DFT results

| crystal | system | theory | remark | result |
|---|---|---|---|---|
| supported Cu_2 cluster on bare m-ZrO2(-111) | most stable horizontal arrangement | r²SCAN+rVV10 | - | min. d(Cu–Cu), intracluster 2.27 Å; distance to the nearest surface O atom 1.97 Å; total Bader charge of the cluster 0.11 e; net spin magnetisation of the cluster by Hirshfeld partitioning 0.0 μ_B; adhesion energy of the cluster to the support, without cluster relaxation energy (positive = attractive) 2.72 eV |
| 6-atom Cu cluster on the bare InP(110) surface | most stable horizontal arrangement | r²SCAN+rVV10 | the flat form isn't level | min. d(Cu–Cu), intracluster 2.26 Å; distance to the nearest surface P atom 2.15 Å; total Bader charge of the cluster 0.08 e; net spin magnetisation of the cluster by Hirshfeld partitioning 0.0 μ_B; adhesion energy of the cluster to the support, without cluster relaxation energy (positive = attractive) 9.49 eV |
| 4-atom Cu cluster on bare distorted cubic TaN(100) | most stable horizontal arrangement | DFT-PBEsol | a soft, vacancy-free slab, unlike the real crystal | min. d(Cu–Cu), intracluster 2.33 Å; distance to the nearest surface N atom 2.09 Å; total Bader charge of the cluster -0.35 e; net spin magnetisation of the cluster by Hirshfeld partitioning 0.0 μ_B; adhesion energy of the cluster to the support, without cluster relaxation energy (positive = attractive) 5.58 eV |
| Cu4 on F-terminated α-Al2O3(0001) (bridging F density 15.3 nm⁻²) | lowest in energy among the heaped or upright isomers | r²SCAN+rVV10 | - | min. d(Cu–Cu), intracluster 2.23 Å; distance to the nearest surface F atom 2.19 Å; total Bader charge of the cluster 0.06 e; net spin magnetisation of the cluster by Hirshfeld partitioning 0.0 μ_B; adhesion energy of the cluster to the support, without cluster relaxation energy (positive = attractive) 0.54 eV |
| Cu3 cluster adsorbed on Si(111) with 1 ML H (H to top Si atom ratio of 1:1) | most stable horizontal arrangement | r²SCAN+rVV10 | - | min. d(Cu–Cu), intracluster 2.27 Å; distance to the nearest surface H atom 1.57 Å; total Bader charge of the cluster 0.09 e; net spin magnetisation of the cluster by Hirshfeld partitioning 0.4 μ_B; adhesion energy of the cluster to the support, without cluster relaxation energy (positive = attractive) 2.94 eV |
| Cu_6 cluster supported on a WSe2 monolayer | lowest in energy among the heaped or upright isomers | r²SCAN+rVV10 | - | min. d(Cu–Cu), intracluster 2.33 Å; distance to the nearest surface Se atom 2.39 Å; total Bader charge of the cluster 0.43 e; net spin magnetisation of the cluster by Hirshfeld partitioning 0.0 μ_B; adhesion energy of the cluster to the support, without cluster relaxation energy (positive = attractive) 3.02 eV |
| a 3-atom Cu cluster on α-cristobalite SiO2(101) with 4.9 Si-CH3 per nm² | lowest heaped or upright form | r²SCAN+rVV10 | - | min. d(Cu–Cu), intracluster 2.26 Å; distance to the nearest surface O atom 1.99 Å; total Bader charge of the cluster 0.03 e; net spin magnetisation of the cluster by Hirshfeld partitioning 0.9 μ_B; adhesion energy of the cluster to the support, without cluster relaxation energy (positive = attractive) 1.26 eV |
| copper cluster containing 5 atoms, supported on iridium(111) | most stable horizontal arrangement | r²SCAN+rVV10 | - | min. d(Cu–Cu), intracluster 2.50 Å; distance to the nearest surface Ir atom 2.49 Å; total Bader charge of the cluster 0.86 e; net spin magnetisation of the cluster by Hirshfeld partitioning 0.0 μ_B; adhesion energy of the cluster to the support, without cluster relaxation energy (positive = attractive) 11.07 eV |
| 3-atom Cu cluster on Ru(0001), with a full layer of H in fcc hollows | most stable horizontal arrangement | r²SCAN+rVV10 | - | min. d(Cu–Cu), intracluster 2.40 Å; distance to the nearest surface H atom 1.86 Å; total Bader charge of the cluster 0.64 e; net spin magnetisation of the cluster by Hirshfeld partitioning 0.0 μ_B; adhesion energy of the cluster to the support, without cluster relaxation energy (positive = attractive) 5.91 eV |
| a 4-atom Cu cluster on W(110), with half a layer of O in threefold hollows (2×1) | lowest heaped or upright form | r²SCAN+rVV10 | - | min. d(Cu–Cu), intracluster 2.30 Å; distance to the nearest surface W atom 2.52 Å; total Bader charge of the cluster -0.17 e; net spin magnetisation of the cluster by Hirshfeld partitioning 0.0 μ_B; adhesion energy of the cluster to the support, without cluster relaxation energy (positive = attractive) 7.00 eV |
| adsorbed Cu 4-mer on O-modified Mo(110) (2×1 adlayer, θ = 1/2, threefold-coordinated sites) | lowest in energy among the heaped or upright isomers | r²SCAN+rVV10 | - | min. d(Cu–Cu), intracluster 2.32 Å; distance to the nearest surface O atom 1.90 Å; total Bader charge of the cluster 0.46 e; net spin magnetisation of the cluster by Hirshfeld partitioning 0.0 μ_B; adhesion energy of the cluster to the support, without cluster relaxation energy (positive = attractive) 6.63 eV |
| Cu_5/ZnO(10-10) (wurtzite, bare surface) | most stable horizontal arrangement | r²SCAN+rVV10 | - | min. d(Cu–Cu), intracluster 2.33 Å; distance to the nearest surface O atom 1.91 Å; total Bader charge of the cluster 0.66 e; net spin magnetisation of the cluster by Hirshfeld partitioning 0.4 μ_B; adhesion energy of the cluster to the support, without cluster relaxation energy (positive = attractive) 6.06 eV |
| Cu_5 on TiN(111):NH, with NH in all sites of the next N layer | lowest in energy among the heaped or upright isomers | r²SCAN+rVV10 | an idealized termination | min. d(Cu–Cu), intracluster 2.30 Å; distance to the nearest surface N atom 2.05 Å; total Bader charge of the cluster 0.62 e; net spin magnetisation of the cluster by Hirshfeld partitioning 0.0 μ_B; adhesion energy of the cluster to the support, without cluster relaxation energy (positive = attractive) 3.66 eV |
| 2-atom Cu cluster on the bare RuAl(110) surface | lowest in energy among the heaped or upright isomers | DFT-PBEsol | - | min. d(Cu–Cu), intracluster 2.22 Å; distance to the nearest surface Ru atom 2.42 Å; total Bader charge of the cluster -0.17 e; net spin magnetisation of the cluster by Hirshfeld partitioning 0.0 μ_B; adhesion energy of the cluster to the support, without cluster relaxation energy (positive = attractive) 2.80 eV |
| a 5-atom Cu cluster on bare CoSi2(111), ending in a Si-Co-Si trilayer | lowest heaped or upright form | r²SCAN+rVV10 | - | min. d(Cu–Cu), intracluster 2.36 Å; distance to the nearest surface Si atom 2.36 Å; total Bader charge of the cluster 0.13 e; net spin magnetisation of the cluster by Hirshfeld partitioning 0.0 μ_B; adhesion energy of the cluster to the support, without cluster relaxation energy (positive = attractive) 11.67 eV |
| 4-atom Cu cluster adsorbed on H-passivated Ge(100)-2×1, one H bonded to every dimer atom | lowest in energy among the heaped or upright isomers | r²SCAN+rVV10 | an atom lies within the surface | min. d(Cu–Cu), intracluster 2.35 Å; distance to the nearest surface H atom 1.66 Å; total Bader charge of the cluster 0.19 e; net spin magnetisation of the cluster by Hirshfeld partitioning 0.0 μ_B; adhesion energy of the cluster to the support, without cluster relaxation energy (positive = attractive) 4.28 eV |